First-principles data

According to r2SCAN + T-matrix and Boltzmann transport, Rh on Al's site in alpha-Al2O3 in R-3c (neutral, averaged over directions) (remark: this method missed its lab check) has a lattice heat conductivity for 1 × 10¹⁷ defects per cubic centimetre at 300 K of 39.5 W/mK, a phonon heat conductivity for 1 × 10¹⁸ defects per cubic centimetre at 300 K of 39.4 W/mK, a lattice thermal conductivity (LTC) with 1 × 10^19 defects/cm^3 at T = 300 K of 38.3 W/mK, a lattice heat conductivity for 1 × 10²⁰ defects per cubic centimetre at 300 K of 31.4 W/mK and a κ_lat(300 K) at a defect concentration of 1×10²¹ cm⁻³ of 16.8 W/mK. According to HSE06 (partly with r2SCAN force constants) + T-matrix and Boltzmann transport, Zr on Hf's site in monoclinic HfO2 in P21/c (neutral, 1e20 defects/cm³, averaged over directions) (remark: the same calculation in r2SCAN missed its lab check; the host's anharmonic force constants fit less well than usual) has a κ_L (300 K, defect mass perturbation only) of 12.6 W/mK and a κ_lat at 300 K with the defect modeled as a pure force-constant perturbation of 13.0 W/mK. At the r2SCAN + T-matrix and Boltzmann transport level, Bi on C's site in 4H-SiC in P63mc (4H polytype, hexagonal (h) C site, charge +1, no free-carrier scattering, averaged over directions) (remark: this method missed its lab check on dopants that give free carriers; the defect's scattering is probably a little low; rough, as it's largely extrapolated to long waves) shows a κ_lat(300 K) at a defect concentration of 1×10²¹ cm⁻³ of 31.8 W/mK. At the HSE06 (partly with r2SCAN force constants) + T-matrix and Boltzmann transport level, the Cd_Zn defect in wurtzite ZnO in P63mc (direction-averaged, at a neutral defect density of 1e20 cm^-3) (remark: the same calculation in r2SCAN missed its lab check) shows a κ_L (300 K, defect mass perturbation only) of 46.7 W/mK and a κ_lat at 300 K with the defect modeled as a pure force-constant perturbation of 47.2 W/mK. At the HSE06 (partly with r2SCAN force constants) + T-matrix and Boltzmann transport level, interstitial Mg in wurtzite GaN in P63mc (charge +2, no free-carrier scattering, 1e20 defects/cm³, averaged over directions) (remark: the same calculation in r2SCAN missed its lab check on dopants that give free carriers; the defect's scattering is probably a little low) shows a κ_lat at 300 K with defect-induced IFC changes alone (defect mass set to zero) of 127 W/mK. According to PBEsol (partly with r2SCAN force constants) + T-matrix and Boltzmann transport, the Ti_Al defect in wurtzite AlN (charge state +1, free-carrier scattering neglected, directionally averaged) (remark: the same calculation in r2SCAN missed its lab check on dopants that give free carriers; the defect's scattering is probably a little low) has a lattice heat conductivity for 1 × 10¹⁷ defects per cubic centimetre at 300 K of 312 W/mK, a phonon heat conductivity for 1 × 10¹⁸ defects per cubic centimetre at 300 K of 310 W/mK, a lattice thermal conductivity (LTC) with 1 × 10^19 defects/cm^3 at T = 300 K of 293 W/mK, a lattice heat conductivity for 1 × 10²⁰ defects per cubic centimetre at 300 K of 210 W/mK and a κ_lat(300 K) at a defect concentration of 1×10²¹ cm⁻³ of 88.4 W/mK. At the r2SCAN + T-matrix and Boltzmann transport level, the Li_Mg defect in B1 MgO ([defect] = 1×10²⁰ cm⁻³, q = -1, ignoring scattering from mobile carriers) (remark: this method missed its lab check on dopants that give free carriers) shows a κ_L (300 K, defect mass perturbation only) of 51.2 W/mK. At the HSE06 (partly with r2SCAN force constants) + T-matrix and Boltzmann transport level, Sn on Ge's site in diamond-cubic Ge in Fd-3m (neutral, 1e20 defects/cm³) (remark: the same calculation in r2SCAN missed its lab check) shows a κ_L (300 K, defect mass perturbation only) of 58.4 W/mK and a κ_lat at 300 K with the defect modeled as a pure force-constant perturbation of 62.0 W/mK. According to HSE06 (partly with r2SCAN force constants) + T-matrix and Boltzmann transport, S on O's site in ZnInGaO4 in R3m (ordered model, (1 Ga + 3 Zn)-coordinated O site, neutral, 1e20 defects/cm³) (remark: the same calculation in r2SCAN missed its lab check; the real, disordered material conducts heat much less well) has a κ_lat perpendicular to c at 300 K of 24.0 W/mK and a lattice contribution to the thermal conductivity in the c direction at 300 K of 18.1 W/mK. According to r2SCAN + T-matrix and Boltzmann transport, the Zr_In defect in zinc-blende InAs ([defect] = 1×10²⁰ cm⁻³, q = +1, ignoring scattering from mobile carriers) (remark: this method missed its lab check on dopants that give free carriers; the host's gap nearly or wholly closes in this functional) has a κ_L (300 K, defect mass perturbation only) of 23.3 W/mK. At the PBEsol (partly with r2SCAN force constants) + T-matrix and Boltzmann transport level, the W_Ga defect in cubic GaP ([defect] = 1×10²⁰ cm⁻³, q = -1, ignoring scattering from mobile carriers) (remark: the same calculation in r2SCAN missed its lab check on dopants that give free carriers; the defect's scattering is probably a little low; from a small supercell, whose images affect the defect strongly) shows a phonon thermal conductivity at 300 K with mean free paths limited to 20 nm by boundary scattering of 6.21 W/mK, a phonon thermal conductivity at 300 K with mean free paths limited to 100 nm by boundary scattering of 12.7 W/mK and a phonon thermal conductivity at 300 K with mean free paths limited to 1000 nm by boundary scattering of 22.6 W/mK. According to r2SCAN + T-matrix and Boltzmann transport, the Ge_Si defect in beta-Si3N4 (1 × 10²⁰ neutral defects per cubic centimeter) (remark: this method missed its lab check; this method makes the pure crystal's conductivity far too high) has a κ_lat perpendicular to c at 300 K of 83.7 W/mK and a lattice contribution to the thermal conductivity in the c direction at 300 K of 155 W/mK. According to HSE06 (partly with r2SCAN force constants) + T-matrix and Boltzmann transport, the H_i defect in zinc-blende AlAs in F-43m (q = -1, no scattering by free electrons or holes) (remark: the same calculation in r2SCAN missed its lab check on dopants that give free carriers; the defect's scattering is probably a little low) has a lattice heat conductivity for 1 × 10¹⁷ defects per cubic centimetre at 300 K of 99.8 W/mK, a phonon heat conductivity for 1 × 10¹⁸ defects per cubic centimetre at 300 K of 97.2 W/mK, a lattice thermal conductivity (LTC) with 1 × 10^19 defects/cm^3 at T = 300 K of 80.0 W/mK, a lattice heat conductivity for 1 × 10²⁰ defects per cubic centimetre at 300 K of 41.0 W/mK and a κ_lat(300 K) at a defect concentration of 1×10²¹ cm⁻³ of 16.1 W/mK. According to r2SCAN + T-matrix and Boltzmann transport, the Fe_i defect in zinc-blende GeSi (ordered structure, neutral charge state, 2 unpaired electrons, defect concentration 1×10²⁰ cm⁻³) (remark: this method missed its lab check; leaves out scattering by the defect's spin or reorientation; the real, disordered material conducts heat much less well) has a κ_lat at 300 K with defect-induced IFC changes alone (defect mass set to zero) of 97.3 W/mK. At the r2SCAN + T-matrix and Boltzmann transport level, interstitial Si in C in Fd-3m (neutral, 2 unpaired electrons) (remark: this method missed its lab check; leaves out scattering by the defect's spin or reorientation; rough, as it's largely extrapolated to long waves) shows a κ_lat(300 K) at a defect concentration of 1×10²¹ cm⁻³ of 178 W/mK. At the HSE06 (partly with r2SCAN force constants) + T-matrix and Boltzmann transport level, the Fe_i defect in α-Ga2O3 in R-3c (charge state +2, 4 unpaired electrons, free-carrier scattering neglected, directionally averaged) (remark: the same calculation in r2SCAN missed its lab check on dopants that give free carriers; the defect's scattering is probably a little low; leaves out scattering by the defect's spin or reorientation) shows a lattice heat conductivity for 1 × 10¹⁷ defects per cubic centimetre at 300 K of 14.7 W/mK, a phonon heat conductivity for 1 × 10¹⁸ defects per cubic centimetre at 300 K of 14.6 W/mK, a lattice thermal conductivity (LTC) with 1 × 10^19 defects/cm^3 at T = 300 K of 14.2 W/mK, a lattice heat conductivity for 1 × 10²⁰ defects per cubic centimetre at 300 K of 11.5 W/mK and a κ_lat(300 K) at a defect concentration of 1×10²¹ cm⁻³ of 6.22 W/mK.